Computed values

amorphous oxide of In and Ga in the atomic ratio 1:1, O atom (bonded to 3 In and 1 Ga; to 2 In and 1 Ga without the defect; 2.39 Å from the defect) at interstitial H (charge -1; as H on metal; nearest metals Ga at 1.8 Å, In at 2.1 Å, In at 2.3 Å, In at 3.0 Å and Ga at 3.3 Å)
functional: LAK on r2SCAN geometries
remark: such values missed their lab check; a learned potential made the glass; usually not the lowest form at this charge
NQCC C_Q for ¹⁷O: 2.12 MHz

amorphous oxide of Ga and Zn in the atomic ratio 1:1, O atom (bonded to 3 Ga at 1.83 to 1.90 Å), undefected host, quenched structure no. 6
functional: r2SCAN
remark: such values missed their lab check; a learned potential made the glass
NQCC C_Q for ¹⁷O: 5.59 MHz
η$_{Q}$: 0.57

amorphous oxide of In and Ga in the atomic ratio 1:2, O atom (bonded to 1 In and 2 Ga at 1.79 to 2.11 Å), undefected host, quenched structure no. 7
functional: r2SCAN
remark: such values missed their lab check; a learned potential made the glass
NQCC C_Q for ¹⁷O: 5.53 MHz
η$_{Q}$: 0.52

amorphous multicomponent oxide with In, Ga and Zn cations in a mole ratio of 3:2:1, O atom (bonded to 4 In; 2.98 Å from the defect) at an O vacancy holding two H (charge +2; as one H on metal and a hydroxyl; the missing O was bonded to 3 In and 1 Ga; nearest metals In at 2.1 Å, In at 2.2 Å, Ga at 2.4 Å, In at 2.4 Å and Ga at 3.7 Å)
functional: HSE06 on r2SCAN geometries
remark: such values missed their lab check; a learned potential made the glass
NQCC C_Q for ¹⁷O: -1.80 MHz

amorphous In-Ga oxide (In:Ga = 3:1), O atom (bonded to 2 In and 1 Ga at 1.83 to 2.15 Å), defect-free, quenched sample 8
functional: HSE06 on r2SCAN geometries
remark: such values missed their lab check; a learned potential made the glass
NQCC C_Q for ¹⁷O: 6.23 MHz

amorphous oxide of In and Zn in the atomic ratio 1:2, O atom (bonded to 1 In and 3 Zn; 2.99 Å from the defect) at an O vacancy (charge 0; the missing O was bonded to 4 Zn; nearest metals Zn at 1.4 Å, Zn at 1.6 Å, Zn at 1.7 Å, Zn at 2.3 Å and Zn at 3.1 Å)
functional: LAK on r2SCAN geometries
remark: such values missed their lab check; a learned potential made the glass
NQCC C_Q for ¹⁷O: 2.00 MHz

amorphous oxide of In and Zn in the atomic ratio 1:3, O atom (bonded to 2 In and 2 Zn; 3.33 Å from the defect) at interstitial H (charge +1; as a hydroxyl; nearest metals Zn at 2.3 Å, Zn at 2.5 Å, Zn at 2.5 Å, Zn at 2.5 Å and In at 2.6 Å)
functional: HSE06 on r2SCAN geometries
remark: such values missed their lab check; a learned potential made the glass
NQCC C_Q for ¹⁷O: 1.22 MHz

amorphous multicomponent oxide with In, Ga and Zn cations in a mole ratio of 2:3:1, O atom (bonded to 2 In and 1 Ga; to 3 In and 1 Ga without the defect; 3.40 Å from the defect) at interstitial H (charge +1; as a hydroxyl; nearest metals Ga at 2.4 Å, In at 2.5 Å, Ga at 2.5 Å, Ga at 2.8 Å and Ga at 3.0 Å)
functional: LAK on r2SCAN geometries
remark: such values missed their lab check; a learned potential made the glass; includes a lasting rearrangement of the glass
NQCC C_Q for ¹⁷O: -3.49 MHz

amorphous In-Ga oxide (In:Ga = 1:5), O atom (bonded to 3 Ga; 3.21 Å from the defect) at an O vacancy holding one H (charge +1; as H on metal; the missing O was bonded to 1 In and 2 Ga; nearest metals Ga at 1.7 Å, In at 2.1 Å, Ga at 2.3 Å, Ga at 3.2 Å and Ga at 3.4 Å)
functional: r2SCAN
remark: such values missed their lab check; a learned potential made the glass
NQCC C_Q for ¹⁷O: 4.70 MHz
η$_{Q}$: 0.55

amorphous In-Ga-Zn oxide (In:Ga:Zn = 2:1:2), O atom (bonded to 1 In and 2 Zn; to 2 In and 2 Zn without the defect; 3.78 Å from the defect) at an O vacancy holding two H (charge +2; as one H on metal and a hydroxyl; the missing O was bonded to 3 In and 1 Zn; nearest metals Zn at 1.9 Å, In at 2.1 Å, In at 2.2 Å, Ga at 3.7 Å and In at 3.8 Å)
functional: r2SCAN
remark: such values missed their lab check; a learned potential made the glass; the sign means little, as η is near 1
NQCC C_Q for ¹⁷O: -3.49 MHz
η$_{Q}$: 0.93

amorphous Ga-Zn oxide (Ga:Zn = 1:2), O atom (bonded to 1 Ga and 3 Zn; 3.07 Å from the defect) at an O vacancy holding one H (charge -1; as H on metal; the missing O was bonded to 3 Ga; nearest metals Ga at 1.5 Å, Ga at 1.9 Å, Ga at 2.0 Å, Zn at 2.5 Å and Zn at 3.4 Å)
functional: LAK on r2SCAN geometries
remark: such values missed their lab check; a learned potential made the glass; it may ionize in a larger cell; metals trap two of the electrons, and in HSE06 such forms are almost never as stable as charge +1
NQCC C_Q for ¹⁷O: -3.63 MHz

amorphous multicomponent oxide with In, Ga and Zn cations in a mole ratio of 2:1:3, O atom (bonded to 1 In, 1 Ga and 2 Zn; 2.41 Å from the defect) at an O vacancy holding one H (charge -1; as H on metal; the missing O was bonded to 2 In, 1 Ga and 1 Zn; nearest metals In at 1.8 Å, In at 2.2 Å, Ga at 2.4 Å, Zn at 2.8 Å and Zn at 3.4 Å)
functional: HSE06 on r2SCAN geometries
remark: such values missed their lab check; a learned potential made the glass; it may ionize in a larger cell; metals trap two of the electrons, and in HSE06 such forms are almost never as stable as charge +1; includes a lasting rearrangement of the glass
NQCC C_Q for ¹⁷O: -1.96 MHz

amorphous oxide of Ga and Zn in the atomic ratio 2:1, O atom (neighbours Ga at 1.86 Å (which has 4 O), Ga at 2.03 Å (4 O), Zn at 2.03 Å (5 O), Zn at 2.07 Å (5 O); 3.77 Å from the defect) at an O vacancy with one H 3.6 Å away (charge -1; as H on metal; the missing O was bonded to 2 Ga and 1 Zn; the metals nearest to the vacant site are Ga at 1.5 Å, Ga at 1.6 Å, Zn at 2.1 Å, Ga at 3.2 Å and Ga at 3.2 Å)
functional: HSE06 on r2SCAN geometries
remark: such values missed their lab check; a learned potential made the glass; metals trap two of the electrons; includes a lasting rearrangement of the glass; the sign means little, as η is near 1
NQCC C_Q for ¹⁷O: -2.80 MHz
η$_{Q}$: 0.97

amorphous multicomponent oxide with In, Ga and Zn cations in a mole ratio of 1:2:1, O atom (bonded to 1 In, 1 Ga and 1 Zn; 2.92 Å from the defect) at an O vacancy holding one H (charge +1; as H on metal; the missing O was bonded to 1 In and 2 Ga; nearest metals Ga at 1.8 Å, In at 2.3 Å, Zn at 2.8 Å, Zn at 2.8 Å and Zn at 3.1 Å)
functional: HSE06 on r2SCAN geometries
remark: such values missed their lab check; a learned potential made the glass
NQCC C_Q for ¹⁷O: 3.87 MHz

amorphous In-Ga oxide (In:Ga = 2:1), O atom (bonded to 1 In and 2 Ga; 2.58 Å from the defect) at interstitial H (charge -1; as H on metal; nearest metals In at 1.7 Å, Ga at 2.6 Å, In at 2.8 Å, In at 3.0 Å and In at 3.4 Å)
functional: r2SCAN
remark: such values missed their lab check; a learned potential made the glass; usually not the lowest form at this charge; includes a lasting rearrangement of the glass
NQCC C_Q for ¹⁷O: 5.69 MHz
η$_{Q}$: 0.54

amorphous oxide of In and Zn in the atomic ratio 2:1, O atom (bonded to 4 In; 2.39 Å from the defect) at an O vacancy holding two H (charge +2; as one H on metal and a hydroxyl; the missing O was bonded to 4 In; nearest metals In at 1.9 Å, In at 2.0 Å, In at 2.4 Å, In at 2.6 Å and In at 3.3 Å)
functional: HSE06 on r2SCAN geometries
remark: such values missed their lab check; a learned potential made the glass; includes a lasting rearrangement of the glass
NQCC C_Q for ¹⁷O: 2.15 MHz

amorphous multicomponent oxide with In, Ga and Zn cations in a mole ratio of 3:1:1, O atom (bonded to 1 In, 1 Ga and 2 Zn; 3.40 Å from the defect) at an O vacancy with one H 2.8 Å away (charge -1; as H on metal; the missing O was bonded to 3 In; the metals nearest to the vacant site are In at 1.6 Å, In at 1.8 Å, In at 2.3 Å, In at 3.2 Å and Ga at 3.6 Å)
functional: HSE06 on r2SCAN geometries
remark: such values missed their lab check; a learned potential made the glass; it may ionize in a larger cell; metals trap two of the electrons, and in HSE06 such forms are almost never as stable as charge +1
NQCC C_Q for ¹⁷O: 2.42 MHz

amorphous multicomponent oxide with In, Ga and Zn cations in a mole ratio of 1:3:6, O atom (bonded to 1 Ga and 2 Zn; 2.85 Å from the defect) (the lower in coupling of 2 such) at interstitial H (charge -1; as H on metal; nearest metals Zn at 1.6 Å, Zn at 1.9 Å, Zn at 2.7 Å, Ga at 2.9 Å and Zn at 3.3 Å)
functional: HSE06 on r2SCAN geometries
remark: such values missed their lab check; a learned potential made the glass; usually not the lowest form at this charge; includes a lasting rearrangement of the glass; the sign means little, as η is near 1
NQCC C_Q for ¹⁷O: -4.44 MHz

amorphous multicomponent oxide with In, Ga and Zn cations in a mole ratio of 1:4:1, O atom (bonded to 3 Ga; 2.62 Å from the defect) at an O vacancy (charge +2; the missing O was bonded to 2 Ga and 1 Zn; nearest metals Ga at 1.6 Å, Ga at 2.4 Å, Zn at 2.7 Å, Ga at 3.0 Å and Ga at 3.5 Å)
functional: r2SCAN
remark: such values missed their lab check; a learned potential made the glass; includes a lasting rearrangement of the glass
NQCC C_Q for ¹⁷O: 6.84 MHz
η$_{Q}$: 0.27

amorphous oxide of In and Zn in the atomic ratio 1:5, O atom (bonded to 4 Zn; 2.92 Å from the defect) at an O vacancy holding one H (charge -1; as H on metal; the missing O was bonded to 1 In and 3 Zn; nearest metals Zn at 1.8 Å, Zn at 2.0 Å, Zn at 2.2 Å, In at 2.7 Å and Zn at 3.0 Å)
functional: HSE06 on r2SCAN geometries
remark: such values missed their lab check; a learned potential made the glass; it may ionize in a larger cell; metals trap two of the electrons, and in HSE06 such forms are almost never as stable as charge +1; includes a lasting rearrangement of the glass
NQCC C_Q for ¹⁷O: 2.69 MHz

amorphous oxide of Ga and Zn in the atomic ratio 1:5, O atom (bonded to 4 Zn at 1.94 to 2.23 Å), undefected host, quenched structure no. 6
functional: HSE06 on r2SCAN geometries
remark: such values missed their lab check; a learned potential made the glass
NQCC C_Q for ¹⁷O: -1.54 MHz

amorphous multicomponent oxide with In, Ga and Zn cations in a mole ratio of 10:1:1, O atom (bonded to 3 In at 2.03 to 2.17 Å), undefected host, quenched structure no. 7
functional: HSE06 on r2SCAN geometries
remark: such values missed their lab check; a learned potential made the glass
NQCC C_Q for ¹⁷O: 4.35 MHz

amorphous multicomponent oxide with In, Ga and Zn cations in a mole ratio of 5:1:6, O atom (bonded to 1 In and 3 Zn; 2.91 Å from the defect) at an O vacancy holding one H (charge -1; as H on metal; the missing O was bonded to 1 In and 2 Zn; nearest metals Zn at 1.9 Å, Zn at 2.0 Å, In at 2.4 Å, In at 2.7 Å and Zn at 2.8 Å)
functional: HSE06 on r2SCAN geometries
remark: such values missed their lab check; a learned potential made the glass; metals trap two of the electrons, and in HSE06 such forms are almost never as stable as charge +1
NQCC C_Q for ¹⁷O: 1.16 MHz

low-density a-InGaZnO$_{4}$ model with ρ = 4.75 g·cm⁻³, O atom (neighbours Zn at 1.96 Å (which has 4 O), In at 2.28 Å (5 O), In at 2.30 Å (6 O), In at 2.31 Å (3 O); 3.04 Å from the defect) at an O vacancy with one H 3.0 Å away (charge -1; as H on metal; the missing O was bonded to 2 In and 1 Zn; the metals nearest to the vacant site are In at 1.4 Å, In at 2.4 Å, Zn at 2.6 Å, Ga at 3.1 Å and In at 3.7 Å)
functional: r2SCAN
remark: such values missed their lab check; a learned potential made the glass; metals trap two of the electrons, and in HSE06 such forms are almost never as stable as charge +1; the sign means little, as η is near 1
NQCC C_Q for ¹⁷O: -2.09 MHz
η$_{Q}$: 0.84